DFT results

Formula, Space group, Case, Theory, Remark, Result
a free-standing (111) film of 5 cation layers cut from rhombohedral (R3) HfO2, -, "indexed on a 5.1 × 5.1 × 5.1 Å cell, with 4 H2O taken up on each face per 44 Å² cell, faces named by its polarization as cut", r2SCAN+rVV10, "not checked against measurements; the film left that phase as it relaxed, and what it became depends on the search", "relaxation of the metal-layer spacing d_1,2 compared with the bulk crystal (first layer on the positive side of the polarization) 3.2 %; relaxation of the metal-layer spacing d_2,3 compared with the bulk crystal (first layer on the positive side of the polarization) 3.7 %; relaxation of the metal-layer spacing d_3,4 compared with the bulk crystal (first layer on the positive side of the polarization) 3.4 %; relaxation of the metal-layer spacing d_4,5 compared with the bulk crystal (first layer on the positive side of the polarization) 3.3 %"
otherwise H-covered Si(001)-(2×1) with SB steps (rebonded), -, "reaction SiH3Cl(g) → SiH3* + Cl* (dissociative adsorption) at the two atoms of the upper terrace's last dimer (bare Si and bare Si), slab model with a 4.73 nm² lateral cell", transition-state theory on HSE06-D3(BJ)//r2SCAN+rVV10, r2SCAN+rVV10 missed its lab check on barriers, "log rate (base 10, s⁻¹ per free site) with the gas at 1 Torr as the initial state, at 400 °C 3.3; log rate (base 10, s⁻¹ per free site) with the gas at 1 Torr as the initial state, at 600 °C 3.0; log rate (base 10, s⁻¹ per free site) with the gas at 1 Torr as the initial state, at 800 °C 2.9; log rate (base 10, s⁻¹ per free site) with the gas at 1 Torr as the initial state, at 1000 °C 2.9; log10 k (s⁻¹) for barrier crossing from the adsorbed state, 400 °C 10.6; log10 k (s⁻¹) for barrier crossing from the adsorbed state, 600 °C 10.8"
interstitial Ir in amorphous HfSiO₄, -, "charge state -1, E_F at midgap, averaged over the lowest-energy site of each cell", r2SCAN+rVV10 on r2SCAN geometries, not checked against measurements; a learned potential made the glass, formation energy in the Ir-rich limit (bulk Ir reference) 3.87 eV; E_sol (ref. free Ir atom) -3.71 eV
Zn substituting for Ni at the (110) twin boundary in MnP-type NiSi, -, one solute atom per 0.68 nm², RPBE, not checked against measurements; the fracture surfaces are metastable, "ΔW_sep per solute atom (Rice-Wang), solute at the most stable site of either fracture surface, negative for embrittlement -1.21 eV"
BiPtSe, P2₁3, structure optimized with r2SCAN, DFT (PBEsol), -, mean Fermi velocity v_F 5.10 ×10⁵ m/s
Mn substituting for Ir at the Σ3 (111)[1-10] symmetric tilt grain boundary in CsCl-type IrAl, -, "substituting on the most compressed Ir site, one solute atom per 0.62 nm²", r2SCAN meta-GGA, not checked against measurements, "segregation energy E_seg (zero: solute substituting in bulk IrAl, negative: bound) 0.05 eV"
surface reaction Si₂H₆(ads) + F(ads) → SiH₃SiH₂(ads) + HF(ads) on the Si-terminated (011) surface of MnP-type RhSi (lattice parameters b < a < c), -, -, harmonic transition-state theory on r2SCAN+rVV10//rev-vdW-DF2, "the same calculation in rev-vdW-DF2 missed its lab check on barriers; the barrier may be far too high, as the path may not begin at the reactant's lowest pose; probably too high; only an estimate, as no saddle converged", log10 of the forward rate constant in site⁻¹ s⁻¹ at 200 °C and unit coverages 2.0; log10 of the forward rate constant in site⁻¹ s⁻¹ at 300 °C and unit coverages 4.4; log10 of the forward rate constant in site⁻¹ s⁻¹ at 400 °C and unit coverages 6.1
gas-phase reaction SnF4(PH3) → SnF4 + PH3, -, -, CCSD(T)//PBE0-D3(BJ), not checked against measurements, bond dissociation enthalpy at 298 K 48.8 kJ/mol